Task: estimate the transition-state theory on optB88-vdW//r2SCAN+rVV10 (no better than guessing on published processes) result for the initial uptake of tetrakis(tert-butoxo)hafnium after the inhibitor 3-hexyne (100 Pa; a layer with a one-molecule gap in each cell wherever it stays) on bare Cu(111) versus amorphous Si3N4 with 4.3 NH2 and 4.3 NH per nm² (precursor at 10 Pa) (remark: r2SCAN+rVV10 missed its lab check on sticking probabilities; first steps on ideal surfaces, not a film's selectivity; one patch of a glass that a learned potential made; the limits are for a further step that takes 1 s or no time; the slab has a lower form; this approach missed its lab check on selectivity; uptake on Cu(111) is rough).
Answer: lower bound on log10 of the ratio of uptake rates, Cu(111) to Si3N4, at 250 °C -3.7, lower bound on log10 of the ratio of uptake rates, Cu(111) to Si3N4, at 350 °C -4.7, log10(uptake rate on Cu(111) / uptake rate on Si3N4) at 250 °C, upper limit -0.7 and log10(uptake rate on Cu(111) / uptake rate on Si3N4) at 350 °C, upper limit -0.3